[hybrid DFT (HSE06)] V_O near the a-Al2O3/a-InGaZnO4 interface, layer: amorphous InGaZnO4, distance from interface 1: 2.4 Å, bonded atoms: 2 Ga + 1 Zn (remark: one site in one model): total spin moment in charge state +2 = 0.00 μ_B, smallest Zn-Ga spacing across the vacancy for defect charge +2 = 3.31 Å
[hybrid DFT (HSE06)] S adsorbed on free-standing monolayer 1T-HfS2 (remark: such sites, shapes and spins missed their lab check): total spin moment, charge state +2 = 0.0 μ_B, total spin moment, charge state +1 = 1 μ_B, total spin moment, charge state 0 = 0.0 μ_B, total spin moment, charge state -1 = 1 μ_B, total spin moment, charge state -2 = 0.0 μ_B
[hybrid DFT (HSE06)] near-interfacial H_i defect in an a-SiO2/a-InGaZnO4 stack, distance to interface 2 = 0.6 Å, in a-SiO2, CN(O) = 1 at q = +1, CN(In) = 1 and CN(Zn) = 1 at q = -1 (remark: one site in one model; its depth differs with its charge): total spin moment in charge state -1 = 0.00 μ_B, minimum bond length at the H atom (H–Zn bond), charge state -1 = 1.582 Å, intrinsic atomic orbital charge, H atom, q = -1 = -0.41 e
[hybrid DFT (HSE06)] gallium substituting for germanium in a free-standing black-phosphorus-like puckered GeS monolayer (remark: such sites, shapes and spins missed their lab check): total spin moment, charge state +1 = 0.0 μ_B, nearest-neighbour Ga–S distance in charge state +1 = 2.21 Å, QB(Ga) at q = +1 = 1.29 e, total spin moment, charge state 0 = 1 μ_B, nearest-neighbour Ga–S distance in charge state 0 = 2.36 Å, QB(Ga) at q = 0 = 0.94 e
[hybrid DFT (HSE06)] SiO2 on a Si(001) substrate (model #3), Si dangling bond (backed by three Si, a centre of the Pb family) with N in place of the Si near the interface, in the silicon, 0.9 Å away from interface 1 (remark: one site in one model): total spin moment in charge state 0 = 0.00 μ_B, minimum bond length at the N atom (N–Si bond), charge state 0 = 1.761 Å, intrinsic atomic orbital charge, N atom, q = 0 = -1.01 e
[hybrid DFT (HSE06)] Zn vacancy with extra H near the interface of a-Al2O3 deposited on a-InGaZn4O7, 2.4 Å into the a-InGaZn4O7 from interface 1 (remark: one site in one model): total spin moment in charge state 0 = 1 μ_B, minimum bond length at the H atom (H–O bond), charge state 0 = 0.966 Å, intrinsic atomic orbital charge, H atom, q = 0 = 0.39 e, largest local magnetic moment by Hirshfeld analysis, on O, charge state 0 = 0.84 μ_B
[hybrid DFT (HSE06)] an O vacancy near the interface of monoclinic HfO2(001) on amorphous SiO2, 1.7 Å into the monoclinic HfO2 from interface 2, at a site bonded to 3 Hf (remark: one site in one model): total spin moment in charge state +1 = 1 μ_B, d_min(Hf–Hf) across the vacancy, q = +1 = 3.61 Å, largest local magnetic moment by Hirshfeld analysis, on Hf, charge state +1 = 0.29 μ_B
[hybrid DFT (HSE06)] Rh-for-Pd substitution in suspended single-layer penta-PdS2 (remark: such sites, shapes and spins missed their lab check): total spin moment, charge state -1 = 0.0 μ_B, nearest-neighbour Rh–S distance in charge state -1 = 2.27 Å, QB(Rh) at q = -1 = 0.26 e
[hybrid DFT (HSE06)] dangling bond on a Ge atom back-bonded to three Ge atoms, with F added, near the interface between Al2O3 and Ge(001), 0.5 Å from the bottom Al2O3/Ge(001) interface (interface 2), on the Ge side (remark: one site in one model; the defect moves or rebonds away from this site): total spin moment in charge state 0 = 0.00 μ_B, minimum bond length at the F atom (F–Ge bond), charge state 0 = 1.767 Å, intrinsic atomic orbital charge, F atom, q = 0 = -0.50 e
[hybrid DFT (HSE06)] carbon interstitial (C_i) in the vicinity of the SiO2–4H-SiC(1-100) interface, in amorphous SiO2, 5.7 Å from interface 1, coordinated by 1 O and 1 Si in charge state +2 and by 1 O and 2 Si in charge state -2 (remark: one site in one model): total spin moment in charge state +2 = 0.00 μ_B, minimum bond length at the C atom (C–O bond), charge state +2 = 1.107 Å, intrinsic atomic orbital charge, C atom, q = +2 = 0.37 e
[hybrid DFT (HSE06)] Si4O5N2 on Si(001), Si dangling bond (backed by three Si, a centre of the Pb family) with N in place of the Si near the interface, in the silicon, 0.9 Å away from interface 1 (remark: one site in one model): total spin moment in charge state 0 = 0.00 μ_B, minimum bond length at the N atom (N–Si bond), charge state 0 = 1.835 Å, intrinsic atomic orbital charge, N atom, q = 0 = -0.98 e
[HSE06+D3(BJ)] H at an interstitial site near the interface between the MoS2 monolayer and its amorphous HfO2 overlayer, 0.2 Å inside a-HfO2 from interface 1, coordinated by 1 O (q = +1) or 1 Hf (q = -1) (remark: one site in one model): total spin moment in charge state +1 = 0.00 μ_B, minimum bond length at the H atom (H–O bond), charge state +1 = 0.967 Å, intrinsic atomic orbital charge, H atom, q = +1 = 0.34 e